{"compound": "Mg2Al2Se5", "space_group": "P-3m1, trigonal", "system": "p-type conduction", "method": "r2SCAN + SOC", "max. power factor/τ (Seebeck magnitude ≥ 100 μV/K, T = 300 K) [×10¹⁰ W/(m K² s)]": 2.5}
{"compound": "LaMoN3", "space_group": "C2/c, monoclinic", "system": "p-type conduction", "method": "HSE06 + SOC", "maximum S²σ/τ at 300 K [×10¹⁰ W/(m K² s)]": 17, "maximum S²σ/τ at 600 K [×10¹⁰ W/(m K² s)]": 29, "maximum S²σ/τ at 900 K [×10¹⁰ W/(m K² s)]": 32}
{"compound": "SnSi2O6", "space_group": "C2/c, monoclinic", "system": "p-type conduction", "method": "r2SCAN + SOC", "maximum S²σ/τ at 300 K [×10¹⁰ W/(m K² s)]": 14, "maximum S²σ/τ at 600 K [×10¹⁰ W/(m K² s)]": 22, "maximum S²σ/τ at 900 K [×10¹⁰ W/(m K² s)]": 24}
{"compound": "KSbO2", "space_group": "C2/c, monoclinic", "system": "p-type conduction", "method": "r2SCAN + SOC", "maximum S²σ/τ at 300 K [×10¹⁰ W/(m K² s)]": 15, "maximum S²σ/τ at 600 K [×10¹⁰ W/(m K² s)]": 30, "maximum S²σ/τ at 900 K [×10¹⁰ W/(m K² s)]": 38}
{"compound": "Cd2GeAs4", "space_group": "Pnma", "system": "holes", "method": "r2SCAN + SOC", "remark": "The undoped crystal's own electrons and holes change the coefficient by 10 μV/K or more up to 10¹⁸ per cm³ at 600 K and up to 10¹⁹ at 900 K, and the second set's often at heavier doping and lower temperature too. Those values, of which some even have their sign reversed, hang on the gap, and on giving electrons and holes the same relaxation time. r2SCAN usually makes a gap too narrow. HSE06 gives these bands a gap of 0.66 eV", "maximum S²σ/τ at 300 K [×10¹⁰ W/(m K² s)]": 6.5, "maximum S²σ/τ at 600 K [×10¹⁰ W/(m K² s)]": 20, "maximum S²σ/τ at 900 K [×10¹⁰ W/(m K² s)]": 33}
{"compound": "BaAs3", "space_group": "C2/m, monoclinic", "system": "free carriers (electrons)", "method": "r2SCAN + SOC", "remark": "The undoped crystal's own electrons and holes change the coefficient by 10 μV/K or more up to 10²⁰ per cm³ at 300 K, up to 10²⁰ at 600 K and up to 10²⁰ at 900 K, and the second set's often at heavier doping and lower temperature too. Those values, of which some even have their sign reversed, hang on the overlap, and on giving electrons and holes the same relaxation time. r2SCAN can close a real gap", "maximum S²σ/τ at 300 K [×10¹⁰ W/(m K² s)]": 9.0, "maximum S²σ/τ at 600 K [×10¹⁰ W/(m K² s)]": 28, "maximum S²σ/τ at 900 K [×10¹⁰ W/(m K² s)]": 48}
{"compound": "chalcopyrite AgAlS2", "space_group": "I-42d", "system": "holes", "method": "HSE06 + SOC", "maximum S²σ/τ at 300 K [×10¹⁰ W/(m K² s)]": 34, "maximum S²σ/τ at 600 K [×10¹⁰ W/(m K² s)]": 43, "maximum S²σ/τ at 900 K [×10¹⁰ W/(m K² s)]": 43}
{"compound": "Rb2ZnH4", "space_group": "Pnma", "system": "holes", "method": "r2SCAN + SOC", "maximum S²σ/τ at 300 K [×10¹⁰ W/(m K² s)]": 10, "maximum S²σ/τ at 600 K [×10¹⁰ W/(m K² s)]": 14, "maximum S²σ/τ at 900 K [×10¹⁰ W/(m K² s)]": 15}
{"compound": "rhombohedral CaUO4", "system": "p-type conduction", "method": "HSE06 + SOC", "maximum S²σ/τ at 300 K [×10¹⁰ W/(m K² s)]": 36, "maximum S²σ/τ at 600 K [×10¹⁰ W/(m K² s)]": 48, "maximum S²σ/τ at 900 K [×10¹⁰ W/(m K² s)]": 47}
{"compound": "Sr4CaF10", "space_group": "I4/m, tetragonal", "system": "free carriers (electrons)", "method": "HSE06 + SOC", "maximum S²σ/τ at 300 K [×10¹⁰ W/(m K² s)]": 3.1, "maximum S²σ/τ at 600 K [×10¹⁰ W/(m K² s)]": 8.5, "maximum S²σ/τ at 900 K [×10¹⁰ W/(m K² s)]": 15}
{"compound": "SrSnSiS4", "space_group": "P21/m, monoclinic", "system": "p-type conduction", "method": "r2SCAN + SOC", "maximum S²σ/τ at 300 K [×10¹⁰ W/(m K² s)]": 11, "maximum S²σ/τ at 600 K [×10¹⁰ W/(m K² s)]": 22, "maximum S²σ/τ at 900 K [×10¹⁰ W/(m K² s)]": 27}
{"compound": "Te", "space_group": "R-3, rhombohedral", "system": "free carriers (electrons)", "method": "HSE06 + SOC", "maximum S²σ/τ at 300 K [×10¹⁰ W/(m K² s)]": 41, "maximum S²σ/τ at 600 K [×10¹⁰ W/(m K² s)]": 95, "maximum S²σ/τ at 900 K [×10¹⁰ W/(m K² s)]": 130}
{"compound": "HfFeIrAl", "space_group": "F-43m, cubic", "system": "p-type conduction", "method": "r2SCAN + SOC", "remark": "The undoped crystal's own electrons and holes change the coefficient by 10 μV/K or more up to 10¹⁹ per cm³ at 600 K and up to 10²⁰ at 900 K, and the second set's often at heavier doping and lower temperature too. Those values hang on the gap, and on giving electrons and holes the same relaxation time. HSE06 gives these bands a gap of 1.40 eV", "maximum S²σ/τ at 300 K [×10¹⁰ W/(m K² s)]": 6.3, "maximum S²σ/τ at 600 K [×10¹⁰ W/(m K² s)]": 22, "maximum S²σ/τ at 900 K [×10¹⁰ W/(m K² s)]": 47}
{"compound": "Ba2InSbS5", "space_group": "Cmc21, orthorhombic", "system": "free carriers (electrons)", "method": "HSE06 + SOC", "maximum S²σ/τ at 300 K [×10¹⁰ W/(m K² s)]": 13, "maximum S²σ/τ at 600 K [×10¹⁰ W/(m K² s)]": 27, "maximum S²σ/τ at 900 K [×10¹⁰ W/(m K² s)]": 38}
{"compound": "Cu2InAlSe4", "space_group": "I-4", "system": "holes", "method": "r2SCAN + SOC", "remark": "The undoped crystal's own electrons and holes change the coefficient by 10 μV/K or more up to 10¹⁸ per cm³ at 600 K and up to 10¹⁹ at 900 K, and the second set's often at heavier doping and lower temperature too. Those values, of which some even have their sign reversed, hang on the gap, and on giving electrons and holes the same relaxation time. r2SCAN usually makes a gap too narrow. HSE06 gives these bands a gap of 1.42 eV", "maximum S²σ/τ at 300 K [×10¹⁰ W/(m K² s)]": 17, "maximum S²σ/τ at 600 K [×10¹⁰ W/(m K² s)]": 45, "maximum S²σ/τ at 900 K [×10¹⁰ W/(m K² s)]": 62}
{"compound": "Ag2AlBO4", "space_group": "I-4, tetragonal", "system": "p-type conduction", "method": "HSE06 + SOC", "remark": "The holes are so heavy that they may hop rather than move in bands, which the calculation assumes", "maximum S²σ/τ at 300 K [×10¹⁰ W/(m K² s)]": 28, "maximum S²σ/τ at 600 K [×10¹⁰ W/(m K² s)]": 30, "maximum S²σ/τ at 900 K [×10¹⁰ W/(m K² s)]": 30}